Computed values

NbCoGe [Pnma]
functional: r2SCAN
Ge rms displacement from equilibrium along a, ⟨u_a²⟩^(1/2), at 298 K: 0.063 angstrom
b-axis RMS displacement of Ge at 298 K: 0.059 angstrom
rms thermal displacement of Ge atoms parallel to c at 298 K: 0.067 angstrom

Pa2PbO6 [P-3m1, No. 164], for T = 300 K
functional: r2SCAN
phonon frequency below which 50% of the heat is carried for a grain size of 100 nm: 94 cm^-1
phonon frequency below which 90% of the heat is carried for a grain size of 100 nm: 417 cm^-1